compound, case, method, remark, result
O interstitial near the amorphous Al2O3/amorphous InGaZnO4 interface, "0.9 Å inside a-Al2O3 from interface 2, coordinated by 2 O (q = +2) or 3 Al (q = -2)", TASK, one site in one model; not converged with the cell's size; the same calculation in HSE06 missed its lab check, (0/-2) charge transition level above the VBM of amorphous InGaZnO4 1.08 eV
N on O's site near the interface of amorphous SiO2 on amorphous InGaZnO4, "5.5 Å into the amorphous SiO2 from interface 1, at a site bonded to 2 Si", HSE06 hybrid DFT, one site in one model; includes a wider rearrangement of the stack; not converged with the cell's size; an unsure charge correction; this method missed its lab check, "(+5/+3) charge transition level above the VBM of amorphous InGaZnO4 0.32 eV; E_C − E_t (+5/+3, a-InGaZnO4) 2.31 eV; (+5/+3) charge transition level above the VBM of amorphous SiO2 1.06 eV; E_C − E_t (+5/+3, a-SiO2) 6.41 eV; (+3/+2) charge transition level above the VBM of amorphous InGaZnO4 1.09 eV; E_C − E_t (+3/+2, a-InGaZnO4) 1.53 eV"